Calculated properties

crystal	case	theory	remark	result
interstitial F at the coincidence interface of B20 CoSi(001) with Ta-terminated WC-type TaN(0001)	1 solute per 1.54 nm², 8:21 surface unit cell match, twist angle 0°, TaN strain -0.5% and -1.5%	r2SCAN	not checked against measurements; an idealized interface, with no sites tried inside the TaN; may not be fully relaxed; the host has moments that may be an artifact; the interface was relaxed in a higher electronic state; the conductor would break within itself first	bulk-to-free-surface segregation energy of an interstitial solute, bulk CoSi to TaN fracture surface (negative ⇒ segregation favoured) -7.69 eV
interstitial F at the coincidence interface of B20 CoSi(001) with Ti-terminated TiN(111)	one solute atom per 1.15 nm², matched at 6:15 surface cells, rotated by 0°, TiN strained by 1.5% and -2.4%	r2SCAN	not checked against measurements; an idealized interface, with no sites tried inside the TiN; may not be fully relaxed; the host has moments that may be an artifact; the interface was relaxed in a higher electronic state; the conductor would break within itself first	EFS^seg, bulk CoSi interstitial site to CoSi fracture surface (negative if bound) -6.44 eV